First-principles data

According to HSE06 hybrid DFT, a neutral Sb vacancy ($\mathrm{V_{Sb}}$) in tetragonal scandium bismuth antimonide (Sc$_4$BiSb$_2$) in #122 (28-site supercell, all Δμ = 0 relative to the elemental phases) (remark: doubtful: it includes the strain energy of another functional's geometry) has an energy of formation of 3.9 eV.
According to PET-OMat-S (machine-learned potential), a neutral Hf-on-Ga antisite in Hf2GaAl3 in R-3m (24-atom cell, from the pure elements) has an energy of formation of 1.4 eV.
At the SevenNet-0 (machine-learned potential) level, a neutral Te vacancy ($\mathrm{V_{Te}}$) in a sheet of germanium telluride (GeTe) (36-site supercell, μ_Ge at the Ge-rich limit) shows an energy of formation of 0.5 eV.
At the PET-OMat-S (machine-learned potential) level, neutral interstitial Mg ($\mathrm{Mg_{i}}$) in cubic magnesium manganese chromium selenide (MgMnCr$_4$Se$_8$) in #216 (28-site supercell, all Δμ = 0 relative to the elemental phases) shows an energy of formation of -0.1 eV.
At the r2SCAN meta-GGA level, a neutral Pt vacancy ($\mathrm{V_{Pt}}$) (next to 3 Ni and 9 Pt) in rhombohedral Co-Pt-Ni compound CoPt$_2$Ni$_2$ in #160 (35-site supercell, all Δμ = 0 relative to the elemental phases) shows an energy of formation of 1.1 eV.
According to optPBE-vdW, a neutral Cs interstitial in CsYCdBr6 in P312 (27-atom cell, from the pure elements) (remark: doubtful: it includes the strain energy of another functional's geometry) has an energy of formation of -1.3 eV.
At the r2SCAN+rVV10 level, a neutral Sn vacancy ($\mathrm{V_{Sn}}$) in tetragonal Zr-Ni-Sn compound Zr$_2$Ni$_2$Sn in #136 (40-site supercell, all Δμ = 0 relative to the elemental phases) (remark: doubtful: it includes the strain energy of another functional's geometry) shows an energy of formation of 3.7 eV.
According to DFT-LDA, neutral interstitial N ($\mathrm{N_{i}}$) in monoclinic scandium indium gallium nitride (ScIn$_6$GaN$_8$) in #6 (32-site supercell, all Δμ = 0 relative to the elemental phases) (remark: doubtful: it includes the strain energy of another functional's geometry) has an energy of formation of 1.2 eV.